cubic ZnS(110)/antifluorite Na2O(110) by r2SCAN+rVV10 with HSE06 band edges → valence offset (film less substrate) 1.37 eV, conduction offset (film less substrate) 1.18 eV
trigonal BaMg2Bi2(0001)/trigonal Ge2As2Te5(0001) by r2SCAN+rVV10 with HSE06 band edges → valence offset (film less substrate) 0.905 eV, conduction offset (film less substrate) 1.02 eV
tetragonal AlGaAs2(112) [zincblende (110)]/cubic BP(110) by r2SCAN+rVV10 with HSE06 band edges → valence offset (film less substrate) -0.301 eV, conduction offset (film less substrate) -0.501 eV
orthorhombic ScAlN2(100) [wurtzite (11-20)]/orthorhombic CsCuO(110) by r2SCAN+rVV10 with HSE06 band edges → valence offset (film less substrate) -0.654 eV, conduction offset (film less substrate) 1.37 eV
cubic BaF2(111)/orthorhombic InS(010) by r2SCAN+rVV10 with HSE06 band edges → valence offset (film less substrate) -5.16 eV, conduction offset (film less substrate) 1.78 eV
R-3m BaGeF6(11-20) on I4/mmm BaO2(110) by r2SCAN+rVV10 with HSE06 band edges → valence offset (film less substrate) -4.82 eV, conduction offset (film less substrate) -0.119 eV
cubic AlP(110)/tetragonal CaMoO4(001) by r2SCAN+rVV10 with HSE06 band edges → valence offset (film less substrate) 3.14 eV, conduction offset (film less substrate) 0.590 eV
trigonal ThCu2P2(0001)/orthorhombic LaAsTe(100) by r2SCAN+rVV10 with HSE06 band edges → valence offset (film less substrate) -0.513 eV, conduction offset (film less substrate) -0.618 eV